Calculated properties

Within mBEEF, Ga$_{3}$InP$_{2}$Sb$_{2}$ (P$\bar{4}$m2, no. 115) is found to have a heat of formation of -0.25 eV atom⁻¹. Within SevenNet-0 (machine-learned potential), Ti$_{3}$C$_{2}$Sn MAX phase is found to have a heat of formation of -0.87 eV atom⁻¹. AuAgLa$_{2}$ (R3m, no. 160) was studied in DFT-r2SCAN, where its heat of formation equals -0.41 eV atom⁻¹. ScSbS$_{2}$ (C2/c, no. 15) was studied in DFT-r2SCAN, where its heat of formation equals -1.35 eV atom⁻¹.